First-principles data

When the beta-HNSr (010) surface (3.9-Å-thick slab) is calculated with PBEsol, the E_vac − E_VBM is 3.11 eV. We ran r2SCAN on Ga4Te5Se (space group P1) and found that its orientationally averaged effective hole mass (harmonic average) is 0.308 m_0 and its mixing enthalpy with respect to Cc Ga2Se3 and Cc Ga2Te3 is 3.479 meV/atom. We ran SevenNet-l3i5 (machine-learned potential) on a tantalum-for-uranium substitution (TaU) in AgCu4U (space group F-43m, No. 216) (site fraction 1/4) (remark: not the ground state) and found that its ΔE_sub is 0.29 eV. We ran r2SCAN on the Mg2PdSn2 (001) surface (space group I4_1/amd, No. 141) (14.7-Å-thick slab) and found that its surface formation energy is 0.76 J/m^2. When a neutral B vacancy (next to 2 N) in B4N3P (space group Amm2) (64-atom cell) is calculated with HSE06 (remark: doubtful), the M_tot per cell is 0.000 μB and the maximum spin magnetic moment on a single atom is 0.000 μB. When HfTi2Ir2PdZnIn2 (space group Amm2) is calculated with r2SCAN, the density ρ is 11.47 g/cm3, the mean distance to the closest neighbouring atom is 2.625 Å, the lattice constant a is 3.130 Å, the lattice parameter b is 13.19 Å, the unit-cell parameter c is 7.431 Å and the mean bond length at the Ti site for 13-fold coordination is 2.953 Å. We ran r2SCAN on a gold-for-palladium substitution (AuPd) in InPd2RhSc4 (space group R-3m, No. 166) (site fraction 1/8) and found that its lattice constant a is 4.738 Å, its unit-cell parameter c is 23.15 Å, its average nearest-neighbor distance at the 14-coordinate dopant site is 3.122 Å and its relative variation of the volume per atom is 0.454 %. When Pd2RuTa (space group P4/mmm, No. 123) is calculated with LDA, the DOS within ~0.4 eV of EF is 0.659 states/eV per atom. When a cobalt-for-silicon substitution (CoSi) (site 3 of 4) in GeSi7 (space group P-4m2, No. 115) (site fraction 1/28) is calculated with LDA (remark: doubtful: the moment doesn't fit the electron count, so bands are partly filled on this k-mesh), the calculated E_LUMO − E_HOMO is 0.000 eV. When Al2CoY (space group Cmcm, No. 63) is calculated with PBEsol, the DOS within ~0.2 eV of EF is 0.756 states/eV per atom. When a neutral vacancy on the sulfur sublattice (VS) (site 6 of 6) in Cd7S6Se2Zn (space group P3m1, No. 156) (pure-element reservoirs, 48-atom supercell) is calculated with r2SCAN+D3(BJ)-ATM+SOC, the E_form is 3.14 eV. We ran mBEEF on KLiNb2O6 (space group R3, No. 146) (remark: doubtful) and found that its formation energy per atom is -2.77 eV per atom. When the GeHfSe (100) surface (space group P4/nmm, No. 129) (14.7-Å-thick slab) is calculated with r2SCAN, the E_vac − EF is 4.41 eV. When RbSe2Sm (space group R-3m, No. 166) is calculated with r2SCAN, the DOS within ~0.2 eV of EF is 1.266 states/eV per atom, the Fermi velocity averaged over the Fermi surface is 0.454 10⁵ m/s, the near-EF spin polarization is 99.44 % and the maximum spin magnetic moment on a single atom is 5.065 μB. When a scandium-for-niobium substitution (ScNb) in NbRh (space group P4/mmm, No. 123) (site fraction 1/16) is calculated with r2SCAN+rVV10, the DOS within ~0.4 eV of EF is 0.824 states/eV per atom. We ran r2SCAN+D3(BJ) on AgSb2Te4 (space group R-3m, No. 166) and found that its lattice constant a is 4.218 Å, its unit-cell parameter c is 40.64 Å, its density ρ is 6.857 g/cm3, its mean distance to the closest neighbouring atom is 2.968 Å and its average layer-to-layer distance is 13.55 Å.